Calculated properties

r2SCAN predicts that the bcc Ta Σ13(510)[001] symmetric tilt GB (remark: not checked against measurements) has a work of separation (W_sep) of 4.15 J m⁻². r2SCAN gives the Σ67(337)[1-10] symmetric tilt boundary in an fcc Cu bicrystal (remark: not checked against measurements; a lower structure may exist; the work of separation may be too high; may not be converged; may depend on the cell's size) a work of separation (W_sep) of 3.01 J m⁻². r2SCAN gives the Σ9 (7 7 10)/(-1 -1 14)[1-10] asymmetric tilt grain boundary in bcc W (remark: not checked against measurements) a work of separation (W_sep) of 5.13 J m⁻². PBEsol gives the Σ3 (77-2)/(1 1 10)[1-10] asymmetric tilt grain boundary in bcc Mo (remark: not checked against measurements) a work of separation (W_sep) of 5.43 J m⁻².